Task: estimate the SOGGA result for a L21 NbCo2Al(110) slab (8.3 Å film).
Answer: net moment 0.07 μB/atom

Q: What does HSE06 hybrid DFT give for a BaCrS2(100) slab [P4/nmm, no. 129] (9.1 Å film)?
A: The net moment is 1.00 μB/atom.

Task: estimate the DFT-LDA result for RhCo [I41/amd, no. 141].
Answer: net moment 0.83 μB/atom

Task: estimate the r2SCAN meta-GGA result for La2Co3Ir3Rh4 [Imm2, no. 44].
Answer: net moment 0.54 μB/atom